With OFR2, we obtain for Rb₂SnBr₂Cl₄ in I4/mmm an energy of mixing from Rb2SnBr6 and Rb2SnCl6 in the Fm-3m structure of 4.493 meV/atom.